Formula & Case & Method & Result \\
\hline
[La(C$_{10}$H$_{12}$N$_{2}$O$_{8}$)(H$_{2}$O)$_{3}$]⁻ in aqueous solution & roughly capped square antiprismatic, singlet, ligand bound by 2 amine N and 4 carboxyl O; ligand, in any protonation state: ethylenediaminetetraacetate & ωB97M-V/SMD//B3LYP-D4 with no outer waters & La partial atomic charge (IAO) 1.58 e; intrinsic atomic orbital charge on the ethylenediaminetetraacetate ligand -2.81 e; mean net charge per inner-sphere water molecule in the intrinsic atomic orbital basis 0.08 e; most positive IAO partial charge among the hydrogen atoms 0.419 e \\
[La(C$_{6}$H$_{4}$O$_{2}$)(OH)(H$_{2}$O)$_{4}$] species in an aqueous medium & distorted pentagonal bipyramidal, singlet, ligand bound by 2 phenolic O; ligand, in any protonation state: catecholate & ωB97M-V/SMD//B3LYP-D4 with no outer waters & La partial atomic charge (IAO) 1.65 e; IAO charge on the benzene-1,2-diolate ligand -1.41 e; q$_{IAO}$(OH ligand) -0.59 e; mean net charge per inner-sphere water molecule in the intrinsic atomic orbital basis 0.09 e; most positive IAO partial charge among the hydrogen atoms 0.425 e \\